Q: What does r2SCAN on r2SCAN+rVV10 geometries give for a C atom (in C6H15HfN2; bonded to H, N, C and Hf) of the adsorbed product of the step O-Hf(NEtMe)3* → O-Hf(NEtMe)(NMeCHMe)* + HNEtMe (earlier: Hf(NEtMe)4 binds at O-H and loses NEtMe as HNEtMe) on silanol-terminated SiO₂ (α-cristobalite, (101) face) with 4.9 single ≡Si–OH sites per nm² (adsorption density 0.61 nm⁻²) (remark: the product may have lower forms)?
A: The Bader charge of C (ground state) is 0.01 e, the Bader charge of C (with the core hole, counting its charge) is -0.82 e and the adsorbate's gain of Bader electrons with the core hole (which overstates the charge transfer) is 0.14.